At the r2SCAN level, S_O in monoclinic HfO2 [P21/c, no. 14] (on O bonded to 3 Hf at 2.08 Å on average, magnetization 0 μB per cell at charge +4 and 1 μB per cell at charge +3, not the lowest-energy form at charge +3) (remark: it has rearranged away from the named sites; the same atoms are lower as another defect; one charge is never the lowest (negative U); such values missed their lab check) shows a luminescence band width at 0 K for capture of an electron by the defect with charge +4 of 0.48 eV.